Calculated properties

Crystal, Symmetry, Method, Calculated largest energy gap near the Fermi level [eV], Calculated ε(lowest unoccupied) − ε(highest occupied) [eV]
alpha-SrSiO3, C2/c, TM, 4.559, 4.559